Computed values

Within BLYP, N<sub>O</sub> in α-quartz GeO<sub>2</sub> in P3<sub>1</sub>21 (1 out of 18) (remark: doubtful: it includes the strain energy of another functional's geometry) is found to have a ΔE<sub>sub</sub> of 4.6 eV.
Within DFT-PBEsol, Cd<sub>Au</sub> in AuCuAl<sub>2</sub> in P2<sub>1</sub>/m (1 out of 8) is found to have a ΔE<sub>sub</sub> of 1.2 eV.
P<sub>C</sub> (next to 2 Hf and 4 Ta) in HfTa<sub>3</sub>C<sub>4</sub> in Pm-3m (1 out of 16) was studied in DFT-r2SCAN (remark: doubtful), where its ΔE<sub>sub</sub> equals 1.8 eV.
Within WC, Li substituting for Ag in AgCuAl3 in P3m1 (1 in 6) (remark: doubtful: it includes the strain energy of another functional's geometry) is found to have a ΔE<sub>sub</sub> of 0.1 eV.
Within PBE+D3(BJ)-ATM, Ti<sub>Hf</sub> in CdI2-type HfS<sub>2</sub> (1 out of 9) is found to have a ΔE<sub>sub</sub> of 1.0 eV.
Within DFT-PBEsol, Sb<sub>Sn</sub> in BaAg<sub>2</sub>SnS<sub>4</sub> in I222 (1 out of 4) is found to have a ΔE<sub>sub</sub> of 1.5 eV.
Within r2SCAN+D3(BJ), In substituting for Ga in KGaF4 in I-4m2 (1 in 5) (remark: doubtful: it includes the strain energy of another functional's geometry) is found to have a ΔE<sub>sub</sub> of 0.9 eV.
The point defect As_{S} (site 4 of 4) in orthorhombic Mo₃ReS₈ in Pmm2, no. 25 (1/16 substitution) was studied in MACE-MPA-0 (machine-learned potential) (remark: doubtful: it includes the strain energy of another functional's geometry), where its ΔE<sub>sub</sub> equals 1.8 eV.
Within MACE-MPA-0 (machine-learned potential), Br<sub>S</sub> in cubic CdS in F-43m (1 out of 16) is found to have a ΔE<sub>sub</sub> of 0.0 eV.
P substituting for C (site 3 of 5) in SnSi4C5 in P3m1 (1 in 20) was studied in DFT-PBEsol (remark: doubtful), where its ΔE<sub>sub</sub> equals 1.4 eV.
P substituting for Te (site 1 of 2) in Mo2SSeTe2 in P3m1 (1 in 8) was studied in PBE+D3(BJ), where its ΔE<sub>sub</sub> equals 0.3 eV.
As<sub>Sb</sub> in rhombohedral SbI<sub>3</sub> (1 out of 8) was studied in DFT (LDA) (remark: doubtful: it includes the strain energy of another functional's geometry), where its ΔE<sub>sub</sub> equals 0.5 eV.
Within DFT-PBE, P<sub>S</sub> (next to 3 Be and 1 Zn) in BeZnS<sub>2</sub> in P3m1 (-3% biaxial strain in the (0001) plane, 1/18 doping) is found to have a ΔE<sub>sub</sub> of 2.5 eV.
Ti<sub>Lu</sub> in cubic LuH<sub>2</sub> (1 out of 8) was studied in DFT (LDA) (remark: doubtful: it includes the strain energy of another functional's geometry), where its ΔE<sub>sub</sub> equals 1.0 eV.
N<sub>C</sub> in K<sub>2</sub>PtC<sub>2</sub> in P-3m1 (1 out of 12) was studied in rev-vdW-DF2 (remark: doubtful: it includes the strain energy of another functional's geometry), where its ΔE<sub>sub</sub> equals -0.9 eV.
C<sub>N</sub> in wurtzite InN (1 out of 18) was studied in r2SCAN+D3(BJ)-ATM (remark: doubtful: it includes the strain energy of another functional's geometry), where its ΔE<sub>sub</sub> equals 3.3 eV.